Q: What does r²SCAN give for Hg2SrBaO4 (space group No. 166)?
A: The net magnetic moment μ is 0.00 μ_B/atom.

Task: estimate the r²SCAN result for Ni3SrO6 (space group No. 63).
Answer: net magnetic moment μ 0.00 μ_B/atom

Q: What does r²SCAN give for AgPa(BO3)2 (space group R-3)?
A: The net magnetic moment μ is 0.00 μ_B/atom.

Q: What does r²SCAN give for Mg3(BO3)F3 (space group P63/m)?
A: The net magnetic moment μ is 0.00 μ_B/atom.

Task: estimate the r2SCAN+D4 result for Cl2·H2O (space group No. 4).
Answer: net magnetic moment μ 0.00 μ_B/atom

Task: estimate the r2SCAN+rVV10 result for Tl4GeS4 (space group Cc).
Answer: net magnetic moment μ 0.00 μ_B/atom

Q: What does r²SCAN give for CrPrGe3 (space group No. 194) (remark: 4f moments left out)?
A: The net magnetic moment μ is 0.00 μ_B/atom.

Q: What does r2SCAN+rVV10 give for ReTl2Cl6 (space group No. 225)?
A: The net magnetic moment μ is 0.00 μ_B/atom.